Compound & System & Theory & Average in-plane Young's modulus of the sheet [N/m] \\
\hline
GeSSe & 2D form & MACE-MPA-0 (machine-learned potential) & 54.72 \\